MgZn2Cl6 (Ibam); r2SCAN+rVV10 shifted to the HSE06 gap; refractive index at 589 nm for light polarized along a 1.70; RI at 589 nm (along b) 1.68; c-axis refractive index at 589 nm 1.68
K6TcF12 (P-1); r2SCAN shifted to the HSE06 gap; RI at 589 nm (vibration direction 28° from b) 1.27; principal index of refraction at λ = 589 nm with vibration direction 20° from c 1.41; refractive index n at 22° from [100] (λ = 589 nm) 1.48
C10H6Br2 (Pnma); r2SCAN+rVV10 shifted to the HSE06 gap; refractive index at 589 nm for light polarized along a 1.84; RI at 589 nm (along b) 2.33; c-axis refractive index at 589 nm 2.60
BaMoF7 (P21/c); r2SCAN+U shifted to the HSE06 gap; refractive index along c* at a wavelength of 589 nm 1.66; refractive index at 589 nm for light polarized along a 1.69; RI at 589 nm (along b) 1.69
Y2MgPdO6 (P21/c); r2SCAN shifted to the HSE06 gap; principal index of refraction at λ = 589 nm with vibration direction 54° from c 2.29; refractive index n at 19° from [100] (λ = 589 nm) 2.31; RI at 589 nm (along b) 2.34
RBBF (R32); r2SCAN shifted to the HSE06 gap; index of refraction at 589 nm for light polarized perpendicular to the c-axis 1.49; c-axis refractive index at 589 nm 1.45
Cu2SiSe3 (Cmc21); r2SCAN shifted to the HSE06 gap; refractive index at 589 nm for light polarized along a 3.36; RI at 589 nm (along b) 3.27; c-axis refractive index at 589 nm 3.60
Ru4H3BC12O12 (Cm); r2SCAN+rVV10 shifted to the HSE06 gap; RI at 589 nm (along b) 2.07; c-axis refractive index at 589 nm 2.08; refractive index along a* (λ = 589 nm) 2.30
K2Ge3Br8 (C2/m); r2SCAN+rVV10 shifted to the HSE06 gap; refractive index n at 8° from [100] (λ = 589 nm) 2.15; RI at 589 nm (along b) 2.20; refractive index approximately perpendicular to (001) at a wavelength of 589 nm 2.21
Rb3Sc3TiSe8 (R-3m); r2SCAN+rVV10 shifted to the HSE06 gap; index of refraction at 589 nm for light polarized perpendicular to the c-axis 2.93; c-axis refractive index at 589 nm 2.66
C33H24N4 (P1); r2SCAN+rVV10 shifted to the HSE06 gap; RI at 589 nm (vibration direction 20° from b) 1.99; refractive index n at 8° from [100] (λ = 589 nm) 2.15; principal index of refraction at λ = 589 nm with vibration direction 20° from c 2.42
GdTi2O5 (Pbam); r2SCAN+U shifted to the HSE06 gap; refractive index at 589 nm for light polarized along a 2.71; RI at 589 nm (along b) 2.41; c-axis refractive index at 589 nm 2.55
ytterbium(II) bromide (Pbca); r2SCAN+rVV10 shifted to the HSE06 gap; refractive index at 589 nm for light polarized along a 1.97; RI at 589 nm (along b) 1.97; c-axis refractive index at 589 nm 1.99
Ba2CuMn(P2O7)2 (P1); r2SCAN+U shifted to the HSE06 gap; RI at 589 nm (vibration direction 4° from b) 1.66; refractive index approximately perpendicular to (001) at a wavelength of 589 nm 1.70; refractive index at 589 nm nearly parallel to a* 1.74
Eu2(CN2)Cl2 (C2/m); r2SCAN shifted to the HSE06 gap; principal index of refraction at λ = 589 nm with vibration direction 25° from c 1.88; RI at 589 nm (along b) 1.90; refractive index n at 17° from [100] (λ = 589 nm) 2.10
K2ReOCl5 (Pnma); r2SCAN+rVV10 shifted to the HSE06 gap; refractive index at 589 nm for light polarized along a 1.92; RI at 589 nm (along b) 1.91; c-axis refractive index at 589 nm 1.91